## TiVP4O14 (space group No. 1)
HSE03 results
remark: doubtful: it includes the strain energy of another functional's geometry
formation energy referenced to the P21 phases of VP2O7 and TiP2O7: 0.755 meV/atom